| Formula | Symmetry | System | Functional | Remark | Quadrupolar coupling constant of ⁹¹Zr [MHz] |
|---|---|---|---|---|---|
| monoclinic ZrO2 | P21/c | Cl on O's site next to Si on Zr's site, charge 0, spin 1/2, on the O site with 3 Zr at a mean 2.09 Å, about C1 symmetry, nucleus: Zr with 7 O at 2.07 to 2.27 Å, 3.18 Å from the atom with the most spin | PBEsol on HSE06 geometries | not checked against measurements; this charge is never the stable one | -13.9 |